DFT results

With r2SCAN+D3(BJ), we obtain for RbAg2Cl3 (space group Immm) a directional harmonic mean hole mass ⟨1/m_h*⟩⁻¹ of 1.072 m_0.
With LDA, we obtain for Cl6GeScTl (space group P312) a directional harmonic mean hole mass ⟨1/m_h*⟩⁻¹ of 3.383 m_0.
Calculations on O6Sn2V (space group C2/m) with HISS (remark: doubtful) yield a directional harmonic mean hole mass ⟨1/m_h*⟩⁻¹ of 1.499 m_0.
With PBEsol, we obtain for MgPbS2 (space group C2/m) a directional harmonic mean hole mass ⟨1/m_h*⟩⁻¹ of 0.619 m_0, a polycrystalline shear modulus in the Voigt-Reuss-Hill approximation of 35.32 GPa, a Young's modulus E in the Hill approximation of 89.78 GPa, a ν (Hill average) of 0.271 and a longitudinal wave speed c_L in a polycrystal of 4.447 km s⁻¹.
With LDA, we obtain for CdMgSe2TeZn (space group Cmc21) a directional harmonic mean hole mass ⟨1/m_h*⟩⁻¹ of 0.301 m_0 and a mixing energy relative to MgZn2Se2Te and MgCd2Se2Te in the Cmc21 structure of -4.705 meV/atom.
With PBEsol, we obtain for ordered CsKSn0.5Ge0.5F6 (space group C2) (remark: doubtful) a directional harmonic mean hole mass ⟨1/m_h*⟩⁻¹ of 9.072 m_0.
Calculations on AgGaMg2SSe3 (space group Cm) with r²SCAN (remark: doubtful) yield a directional harmonic mean hole mass ⟨1/m_h*⟩⁻¹ of 0.673 m_0.
With rVV10, we obtain for a sheet of USb2O6 (space group C2/m) (2 layers) a directional harmonic mean hole mass ⟨1/m_h*⟩⁻¹ of 1.795 m_0.